According to r²SCAN+rVV10, BSb (P-6m2) has a volume per atom of 23 Å³/atom. According to PBE, HfO₆Sr₂Ti (Fm3̄m) ((001) biaxial strain, ε = +1.6%) has a CBM effective mass of 0.69 m₀. At the PBEsol level, cubic Br₆Rb₂Sn (under an applied pressure of 4 GPa) shows a calculated band gap of 0.7 eV. At the MACE-MPA-0 (machine-learned potential) level, FHY (F4̄3m) (under an applied pressure of 12 GPa) shows a lowest zone-center optical phonon frequency (negative if imaginary) of 249.3 1/cm. According to PBE+D3(BJ), 1T-SnSe2 (P-3m1) (+0.75% uniaxial strain along [11-20]) has a mean transverse strain ε_trans of -0.220 %. At the SevenNet-l3i5 (machine-learned potential) level, Au₈S (F4̄3m) (under an applied pressure of 6 GPa) shows a volume per atom of 19 Å³/atom. According to PBEsol, FePd (C2/m) has a volumetric mass density of 10.19 g/cm3, an avg. NN distance rNN of 2.521 Å, a length of lattice vector a of 8.946 Å, a cell length b of 2.707 Å, a c lattice constant of 4.543 Å and a β (conventional cell) of 106.0 deg. According to PBEsol, AlGaO₃ (R3c) ((0001) biaxial strain, ε = -1.2%) has an out-of-plane strain normal to (0001) of 0.765 %. According to PBEsol+D3(BJ), GaAlN2 (P3m1) (+1% biaxial strain in the (0001) plane) has a calculated band gap of 2.5 eV. According to HSE06@PBE, 1T-HfSe₂ has a calculated band gap of 1.0 eV. In experiments on it, the band gap is 1.1 eV. At the HSE06 level, Bi₂FeO₆Sc (R3) ((0001) biaxial strain, ε = +1%) shows a total magnetic moment per atom of 0.5 μB per atom. At the r2SCAN level, Co₂IrPd₂Si₅ (P4mm) (under an applied pressure of 9 GPa) shows a DOS within ~0.2 eV of EF of 0.493 states/eV per atom.